First-principles data

compound  system  method  remark  ΔrG(25 °C) [kJ/mol]
the aqueous reaction S(O)2(OH)(OOH) + SiH(OH)(GeH3)2 → H2SO4 + SiH(OH)(GeH3)(OGeH3)  undissociated molecules at 1 mol/L in pure water, no explicit solvent  PBE0-D3(BJ)/SMD//B3LYP-D4  checked against only a few measurements  -455.3
aqueous reaction NH2OH + H16OSi10 (SMILES O[SiH]1[SiH]2[SiH2][SiH]3[SiH2][SiH]([SiH2]2)[SiH2][SiH]1[SiH2]3) → H19NO2Si10 (SMILES NO[SiH](O)[SiH]1[SiH2][SiH]2[SiH2][SiH2][SiH2][SiH]([SiH2]2)[SiH2]1)  undissociated species, c = 1 mol/L, pure H2O as implicit solvent only  LC-ωPBE-D3(BJ)/SMD//B3LYP-D4  checked against only a few measurements  -36.9